DFT results

Q: What does DFT (r2SCAN) give for interstitial H (charge 0; as H on metal; nearest metals Zn at 1.8 Å, Zn at 2.1 Å, Ga at 2.4 Å, Zn at 2.4 Å and Zn at 2.9 Å) in amorphous In-Ga-Zn-O (In:Ga:Zn = 1:1:4) (remark: not checked against measurements; a learned potential made the glass; this form is never the stable one in HSE06)?
A: The rms EPR linewidth ΔB_rms (whole pattern, In, Ga and H hyperfine structure) is 17.9 mT, the second-moment width √M_2 of the full In, Ga and H ESR hyperfine envelope omitting the nucleus with the largest share of M_2 is 3.8 mT and the spin delocalization (participation ratio, fraction of the ~160-atom cell) is 0.040.

Q: What does LAK on r²SCAN geometries give for an O vacancy (charge +1; the missing O was bonded to 1 In and 3 Zn; nearest metals Zn at 1.9 Å, Zn at 2.4 Å, In at 2.4 Å, Zn at 2.5 Å and In at 3.3 Å) in amorphous In-Zn mixed oxide with a molar In-to-Zn ratio of 2:1 (remark: not checked against measurements; a learned potential made the glass; this form is never the stable one in HSE06)?
A: The rms EPR linewidth ΔB_rms (whole pattern, In, Ga and H hyperfine structure) is 422.4 mT, the second-moment width √M_2 of the full In, Ga and H ESR hyperfine envelope omitting the nucleus with the largest share of M_2 is 8.3 mT and the spin delocalization (participation ratio, fraction of the ~170-atom cell) is 0.038.

Q: What does DFT (r2SCAN) give for an O vacancy (charge +1; the missing O was bonded to 1 Ga and 3 Zn; nearest metals Ga at 2.0 Å, Zn at 2.2 Å, Zn at 2.3 Å, Zn at 2.7 Å and Zn at 3.3 Å) in amorphous Ga-Zn mixed oxide with a molar Ga-to-Zn ratio of 1:2 (remark: not checked against measurements; a learned potential made the glass; this form is never the stable one in HSE06)?
A: The rms EPR linewidth ΔB_rms (whole pattern, In, Ga and H hyperfine structure) is 90.2 mT, the second-moment width √M_2 of the full In, Ga and H ESR hyperfine envelope omitting the nucleus with the largest share of M_2 is 2.4 mT and the spin delocalization (participation ratio, fraction of the ~160-atom cell) is 0.036.

Q: What does DFT (r2SCAN) give for an O vacancy (charge +1; the missing O was bonded to 2 In and 1 Zn; nearest metals In at 1.9 Å, In at 1.9 Å, Zn at 2.9 Å, Zn at 3.4 Å and Ga at 3.6 Å) in amorphous InGaZnO4 (remark: not checked against measurements; a learned potential made the glass; this form is never the stable one in HSE06)?
A: The rms EPR linewidth ΔB_rms (whole pattern, In, Ga and H hyperfine structure) is 253.6 mT, the second-moment width √M_2 of the full In, Ga and H ESR hyperfine envelope omitting the nucleus with the largest share of M_2 is 110.2 mT and the spin delocalization (participation ratio, fraction of the ~170-atom cell) is 0.048.

Task: estimate the HSE06 on r²SCAN geometries result for an O vacancy (charge +1; the missing O was bonded to 1 In, 1 Ga and 1 Zn; nearest metals Ga at 2.1 Å, In at 2.1 Å, Zn at 2.5 Å, Zn at 3.2 Å and Ga at 3.4 Å) in amorphous In-Ga-Zn-O (In:Ga:Zn = 1:3:6) (remark: not checked against measurements; a learned potential made the glass; this form is never the stable one in HSE06).
Answer: rms EPR linewidth ΔB_rms (whole pattern, In, Ga and H hyperfine structure) 117.4 mT, second-moment width √M_2 of the full In, Ga and H ESR hyperfine envelope omitting the nucleus with the largest share of M_2 57.9 mT and spin delocalization (participation ratio, fraction of the ~150-atom cell) 0.031

Task: estimate the LAK on r²SCAN geometries result for an O vacancy (charge +1; the missing O was bonded to 2 In and 1 Ga; nearest metals In at 1.5 Å, Ga at 2.6 Å, In at 2.7 Å, Zn at 3.2 Å and In at 4.7 Å) in amorphous In-Ga-Zn-O (In:Ga:Zn = 4:1:1) (remark: not checked against measurements; a learned potential made the glass; this form is never the stable one in HSE06).
Answer: rms EPR linewidth ΔB_rms (whole pattern, In, Ga and H hyperfine structure) 662.3 mT, second-moment width √M_2 of the full In, Ga and H ESR hyperfine envelope omitting the nucleus with the largest share of M_2 7.6 mT and spin delocalization (participation ratio, fraction of the ~170-atom cell) 0.023

Q: What does HSE06 on r²SCAN geometries give for an O vacancy (charge +1) in amorphous In-Ga-Zn oxide (In:Ga:Zn = 5:1:6) (remark: not checked against measurements; a learned potential made the glass; such forms are almost never the stable ones; most sites may ionize in a larger cell)?
A: The SD of the complete ESR hyperfine pattern from In, Ga and H (19-site average) is 195.2 mT, the minimum standard deviation of the full EPR spectrum due to In, Ga and H hyperfine coupling among 19 sites is 16.1 mT, the SD of the complete ESR hyperfine pattern from In, Ga and H (maximum of 19 sites) is 489.1 mT and the 1σ spread over 19 sites in the rms width of the full EPR spectrum due to In, Ga and H hyperfine splittings is 145.9 mT.

Task: estimate the HSE06 on r²SCAN geometries result for an O vacancy (charge +1; the missing O was bonded to 3 In; nearest metals In at 2.0 Å, In at 2.1 Å, In at 2.3 Å, In at 3.3 Å and Ga at 3.6 Å) in amorphous In-Ga-Zn-O (In:Ga:Zn = 3:1:1) (remark: not checked against measurements; a learned potential made the glass; it may ionize in a larger cell; this form is never the stable one in HSE06).
Answer: rms EPR linewidth ΔB_rms (whole pattern, In, Ga and H hyperfine structure) 195.2 mT, second-moment width √M_2 of the full In, Ga and H ESR hyperfine envelope omitting the nucleus with the largest share of M_2 134.7 mT and spin delocalization (participation ratio, fraction of the ~170-atom cell) 0.105

Q: What does LAK on r²SCAN geometries give for an O vacancy holding one H (charge 0; as H on metal; the missing O was bonded to 2 Ga and 2 Zn; nearest metals Zn at 1.8 Å, Ga at 1.9 Å, Zn at 2.2 Å, Ga at 2.3 Å and Ga at 3.2 Å) in amorphous Ga-Zn mixed oxide with a molar Ga-to-Zn ratio of 5:1 (remark: not checked against measurements; a learned potential made the glass; this form is never the stable one in HSE06)?
A: The rms EPR linewidth ΔB_rms (whole pattern, In, Ga and H hyperfine structure) is 66.7 mT, the second-moment width √M_2 of the full In, Ga and H ESR hyperfine envelope omitting the nucleus with the largest share of M_2 is 16.0 mT and the spin delocalization (participation ratio, fraction of the ~170-atom cell) is 0.041.

Task: estimate the LAK on r²SCAN geometries result for an O vacancy (charge +1; the missing O was bonded to 1 In and 2 Ga; nearest metals Ga at 1.8 Å, Ga at 1.9 Å, In at 2.2 Å, Ga at 3.0 Å and Ga at 3.2 Å) in amorphous In-Ga-Zn-O (In:Ga:Zn = 1:4:1) (remark: not checked against measurements; a learned potential made the glass; this form is never the stable one in HSE06).
Answer: rms EPR linewidth ΔB_rms (whole pattern, In, Ga and H hyperfine structure) 48.4 mT, second-moment width √M_2 of the full In, Ga and H ESR hyperfine envelope omitting the nucleus with the largest share of M_2 16.4 mT and spin delocalization (participation ratio, fraction of the ~170-atom cell) 0.045

Task: estimate the DFT (r2SCAN) result for an O vacancy (charge +1; the missing O was bonded to 1 In and 2 Zn; nearest metals Zn at 1.5 Å, In at 2.0 Å, Zn at 2.6 Å, Zn at 3.3 Å and Zn at 3.4 Å) in amorphous In-Ga-Zn-O (In:Ga:Zn = 2:1:3) (remark: not checked against measurements; a learned potential made the glass; it may ionize in a larger cell; this form is never the stable one in HSE06).
Answer: rms EPR linewidth ΔB_rms (whole pattern, In, Ga and H hyperfine structure) 211.4 mT, second-moment width √M_2 of the full In, Ga and H ESR hyperfine envelope omitting the nucleus with the largest share of M_2 19.7 mT and spin delocalization (participation ratio, fraction of the ~160-atom cell) 0.060

Q: What does DFT (r2SCAN) give for an O vacancy (charge +1; the missing O was bonded to 3 In; nearest metals In at 2.0 Å, In at 2.1 Å, In at 2.5 Å, Zn at 3.4 Å and Ga at 3.5 Å) in amorphous In-Ga-Zn oxide (In:Ga:Zn = 2:3:1) (remark: not checked against measurements; a learned potential made the glass; this form is never the stable one in HSE06)?
A: The rms EPR linewidth ΔB_rms (whole pattern, In, Ga and H hyperfine structure) is 280.6 mT, the second-moment width √M_2 of the full In, Ga and H ESR hyperfine envelope omitting the nucleus with the largest share of M_2 is 98.0 mT and the spin delocalization (participation ratio, fraction of the ~170-atom cell) is 0.055.

Task: estimate the LAK on r²SCAN geometries result for an O vacancy (charge +1; the missing O was bonded to 3 Ga; nearest metals Ga at 1.7 Å, Ga at 1.8 Å, Ga at 1.9 Å, Zn at 3.5 Å and Zn at 3.5 Å) in amorphous In-Ga-Zn-O (In:Ga:Zn = 1:3:2) (remark: not checked against measurements; a learned potential made the glass; this form is never the stable one in HSE06).
Answer: rms EPR linewidth ΔB_rms (whole pattern, In, Ga and H hyperfine structure) 47.4 mT, second-moment width √M_2 of the full In, Ga and H ESR hyperfine envelope omitting the nucleus with the largest share of M_2 23.1 mT and spin delocalization (participation ratio, fraction of the ~170-atom cell) 0.053

Q: What does HSE06 on r²SCAN geometries give for an O vacancy (charge +1; the missing O was bonded to 1 Ga and 2 Zn; nearest metals Zn at 1.6 Å, Zn at 2.0 Å, Ga at 2.8 Å, Ga at 3.2 Å and Ga at 3.4 Å) in amorphous Ga-Zn mixed oxide with a molar Ga-to-Zn ratio of 1:1 (remark: not checked against measurements; a learned potential made the glass; this form is never the stable one in HSE06)?
A: The rms EPR linewidth ΔB_rms (whole pattern, In, Ga and H hyperfine structure) is 3.2 mT, the second-moment width √M_2 of the full In, Ga and H ESR hyperfine envelope omitting the nucleus with the largest share of M_2 is 2.7 mT and the spin delocalization (participation ratio, fraction of the ~160-atom cell) is 0.032.

Task: estimate the HSE06 on r²SCAN geometries result for an O vacancy (charge +1; the missing O was bonded to 1 In and 2 Ga; nearest metals Ga at 1.8 Å, Ga at 2.0 Å, In at 2.3 Å, In at 3.3 Å and Ga at 3.5 Å) in amorphous In-Ga mixed oxide with a molar In-to-Ga ratio of 1:2 (remark: not checked against measurements; a learned potential made the glass; it may ionize in a larger cell; this form is never the stable one in HSE06).
Answer: rms EPR linewidth ΔB_rms (whole pattern, In, Ga and H hyperfine structure) 106.8 mT, second-moment width √M_2 of the full In, Ga and H ESR hyperfine envelope omitting the nucleus with the largest share of M_2 33.3 mT and spin delocalization (participation ratio, fraction of the ~180-atom cell) 0.031

Task: estimate the LAK on r²SCAN geometries result for an O vacancy (charge +1; the missing O was bonded to 4 In; nearest metals In at 1.9 Å, In at 2.2 Å, In at 2.2 Å, In at 2.7 Å and In at 4.0 Å) in amorphous In2O3 (remark: not checked against measurements; a learned potential made the glass; it may ionize in a larger cell; this form is never the stable one in HSE06).
Answer: rms EPR linewidth ΔB_rms (whole pattern, In, Ga and H hyperfine structure) 372.9 mT, second-moment width √M_2 of the full In, Ga and H ESR hyperfine envelope omitting the nucleus with the largest share of M_2 20.6 mT and spin delocalization (participation ratio, fraction of the ~180-atom cell) 0.041

Q: What does LAK on r²SCAN geometries give for interstitial H (charge 0; with a neutral H atom or a hole on O) in amorphous In-Zn mixed oxide with a molar In-to-Zn ratio of 1:2 (remark: not checked against measurements; a learned potential made the glass; such forms are almost never the stable ones; some sites aren't minima in HSE06; most sites ionize in HSE06)?
A: The SD of the complete ESR hyperfine pattern from In, Ga and H (12-site average) is 17.2 mT, the minimum standard deviation of the full EPR spectrum due to In, Ga and H hyperfine coupling among 12 sites is 10.7 mT, the SD of the complete ESR hyperfine pattern from In, Ga and H (maximum of 12 sites) is 25.7 mT and the 1σ spread over 12 sites in the rms width of the full EPR spectrum due to In, Ga and H hyperfine splittings is 4.5 mT.

Task: estimate the LAK on r²SCAN geometries result for an O vacancy (charge +1; the missing O was bonded to 1 In, 1 Ga and 1 Zn; nearest metals In at 2.2 Å, Ga at 2.5 Å, Zn at 2.6 Å, Zn at 2.7 Å and In at 3.4 Å) in amorphous In-Ga-Zn oxide (In:Ga:Zn = 3:2:1) (remark: not checked against measurements; a learned potential made the glass; it may ionize in a larger cell; this form is never the stable one in HSE06).
Answer: rms EPR linewidth ΔB_rms (whole pattern, In, Ga and H hyperfine structure) 384.2 mT, second-moment width √M_2 of the full In, Ga and H ESR hyperfine envelope omitting the nucleus with the largest share of M_2 60.9 mT and spin delocalization (participation ratio, fraction of the ~170-atom cell) 0.079

Q: What does LAK on r²SCAN geometries give for interstitial H (charge 0; as H on metal; nearest metals Zn at 1.9 Å, Zn at 2.8 Å, Zn at 3.0 Å, In at 3.0 Å and In at 3.1 Å) in amorphous In-Zn oxide (In:Zn = 5:1) (remark: not checked against measurements; a learned potential made the glass; this form is never the stable one in HSE06)?
A: The rms EPR linewidth ΔB_rms (whole pattern, In, Ga and H hyperfine structure) is 21.4 mT, the second-moment width √M_2 of the full In, Ga and H ESR hyperfine envelope omitting the nucleus with the largest share of M_2 is 7.8 mT and the spin delocalization (participation ratio, fraction of the ~170-atom cell) is 0.023.

Q: What does DFT (r2SCAN) give for an O vacancy (charge +1; the missing O was bonded to 2 In and 2 Zn; nearest metals Zn at 2.2 Å, In at 2.2 Å, In at 2.3 Å, Zn at 2.5 Å and Zn at 3.5 Å) in amorphous In-Ga-Zn oxide (In:Ga:Zn = 2:1:1) (remark: not checked against measurements; a learned potential made the glass; it may ionize in a larger cell; this form is never the stable one in HSE06)?
A: The rms EPR linewidth ΔB_rms (whole pattern, In, Ga and H hyperfine structure) is 163.4 mT, the second-moment width √M_2 of the full In, Ga and H ESR hyperfine envelope omitting the nucleus with the largest share of M_2 is 95.6 mT and the spin delocalization (participation ratio, fraction of the ~170-atom cell) is 0.143.

Task: estimate the DFT (r2SCAN) result for an O vacancy holding one H (charge 0; as H on metal; the missing O was bonded to 1 Ga and 2 Zn; nearest metals Zn at 1.8 Å, Zn at 2.1 Å, Zn at 2.7 Å, Zn at 2.8 Å and Ga at 2.8 Å) in amorphous Ga-Zn oxide (Ga:Zn = 1:5) (remark: not checked against measurements; a learned potential made the glass; the structure isn't a minimum in HSE06; this form is never the stable one in HSE06).
Answer: rms EPR linewidth ΔB_rms (whole pattern, In, Ga and H hyperfine structure) 41.3 mT, second-moment width √M_2 of the full In, Ga and H ESR hyperfine envelope omitting the nucleus with the largest share of M_2 1.1 mT and spin delocalization (participation ratio, fraction of the ~150-atom cell) 0.054

Q: What does LAK on r²SCAN geometries give for an O vacancy holding one H (charge 0; as H on metal; the missing O was bonded to 3 In; nearest metals In at 2.1 Å, In at 2.1 Å, In at 3.1 Å, In at 3.7 Å and Ga at 3.7 Å) in amorphous In-Ga-Zn-O (In:Ga:Zn = 10:1:1) (remark: not checked against measurements; a learned potential made the glass; it may ionize in a larger cell; this form is never the stable one in HSE06)?
A: The rms EPR linewidth ΔB_rms (whole pattern, In, Ga and H hyperfine structure) is 549.5 mT, the second-moment width √M_2 of the full In, Ga and H ESR hyperfine envelope omitting the nucleus with the largest share of M_2 is 48.0 mT and the spin delocalization (participation ratio, fraction of the ~180-atom cell) is 0.039.

Task: estimate the HSE06 on r²SCAN geometries result for interstitial H (charge 0; as H on metal; nearest metals Zn at 1.7 Å, Zn at 2.0 Å, Zn at 2.0 Å, Zn at 2.7 Å and Zn at 3.1 Å) in amorphous In-Zn mixed oxide with a molar In-to-Zn ratio of 1:3 (remark: not checked against measurements; a learned potential made the glass; the structure isn't a minimum in HSE06; this form is never the stable one in HSE06).
Answer: rms EPR linewidth ΔB_rms (whole pattern, In, Ga and H hyperfine structure) 14.9 mT, second-moment width √M_2 of the full In, Ga and H ESR hyperfine envelope omitting the nucleus with the largest share of M_2 1.3 mT and spin delocalization (participation ratio, fraction of the ~150-atom cell) 0.043

Q: What does HSE06 on r²SCAN geometries give for an O vacancy (charge +1; the missing O was bonded to 3 In; nearest metals In at 2.0 Å, In at 2.1 Å, In at 2.5 Å, Ga at 3.4 Å and In at 3.4 Å) in amorphous In-Ga mixed oxide with a molar In-to-Ga ratio of 1:1 (remark: not checked against measurements; a learned potential made the glass; this form is never the stable one in HSE06)?
A: The rms EPR linewidth ΔB_rms (whole pattern, In, Ga and H hyperfine structure) is 429.5 mT, the second-moment width √M_2 of the full In, Ga and H ESR hyperfine envelope omitting the nucleus with the largest share of M_2 is 54.9 mT and the spin delocalization (participation ratio, fraction of the ~180-atom cell) is 0.032.

Task: estimate the DFT (r2SCAN) result for an O vacancy (charge +1; the missing O was bonded to 3 Ga; nearest metals Ga at 1.7 Å, Ga at 1.9 Å, Ga at 2.6 Å, Ga at 3.4 Å and Zn at 3.4 Å) in amorphous In-Ga-Zn-O (In:Ga:Zn = 1:2:1) (remark: not checked against measurements; a learned potential made the glass; this form is never the stable one in HSE06).
Answer: rms EPR linewidth ΔB_rms (whole pattern, In, Ga and H hyperfine structure) 61.1 mT, second-moment width √M_2 of the full In, Ga and H ESR hyperfine envelope omitting the nucleus with the largest share of M_2 39.5 mT and spin delocalization (participation ratio, fraction of the ~170-atom cell) 0.048

Task: estimate the DFT (r2SCAN) result for an O vacancy (charge +1; the missing O was bonded to 3 In and 1 Zn; nearest metals Zn at 1.8 Å, In at 2.1 Å, In at 2.1 Å, In at 2.9 Å and In at 3.1 Å) in amorphous In-Zn mixed oxide with a molar In-to-Zn ratio of 1:1 (remark: not checked against measurements; a learned potential made the glass; it may ionize in a larger cell; this form is never the stable one in HSE06).
Answer: rms EPR linewidth ΔB_rms (whole pattern, In, Ga and H hyperfine structure) 152.9 mT, second-moment width √M_2 of the full In, Ga and H ESR hyperfine envelope omitting the nucleus with the largest share of M_2 13.5 mT and spin delocalization (participation ratio, fraction of the ~160-atom cell) 0.084

Task: estimate the LAK on r²SCAN geometries result for an O vacancy holding one H (charge 0; as H on metal; the missing O was bonded to 3 Ga; nearest metals Ga at 1.8 Å, Ga at 2.2 Å, Ga at 2.2 Å, Ga at 3.0 Å and Ga at 3.2 Å) in amorphous Ga2O3 (remark: not checked against measurements; a learned potential made the glass; this form is never the stable one in HSE06).
Answer: rms EPR linewidth ΔB_rms (whole pattern, In, Ga and H hyperfine structure) 177.7 mT, second-moment width √M_2 of the full In, Ga and H ESR hyperfine envelope omitting the nucleus with the largest share of M_2 51.5 mT and spin delocalization (participation ratio, fraction of the ~180-atom cell) 0.023

Q: What does LAK on r²SCAN geometries give for an O vacancy holding two H (charge +1; as two H on metals; the missing O was bonded to 1 In and 3 Zn; nearest metals Zn at 1.8 Å, Zn at 2.1 Å, In at 2.1 Å, Zn at 2.6 Å and Zn at 3.5 Å) in amorphous In-Ga-Zn-O (In:Ga:Zn = 1:1:2) (remark: not checked against measurements; a learned potential made the glass; this form is never the stable one in HSE06)?
A: The rms EPR linewidth ΔB_rms (whole pattern, In, Ga and H hyperfine structure) is 30.5 mT, the second-moment width √M_2 of the full In, Ga and H ESR hyperfine envelope omitting the nucleus with the largest share of M_2 is 10.0 mT and the spin delocalization (participation ratio, fraction of the ~160-atom cell) is 0.080.